Simulation summary

[MACE-MPA-0 (machine-learned potential)] silver indium gallium oxide (Ag3In2GaO6) [C2/m, #12]: volume = 14 Å^3/atom
[DFT-HSE06] RbPtO6I [P312, #149], (11-20) in-plane biaxial strain of +0.8%: theoretical min. direct gap = 3.821 eV
[vdW-DF-cx] Ca-Pd-Al compound CaPdAl6 [P4/mmm, #123], (001) in-plane biaxial strain of -2.4%: electronic density of states near the Fermi level (within about 0.2 eV) = 0.306 states/eV per atom, avg. in-plane stress (+ = tension) = -2.425 GPa
[PET-MAD-S 1.6 (machine-learned potential)] Sn2GeSi2 [R-3m]: volume = 26 Å^3/atom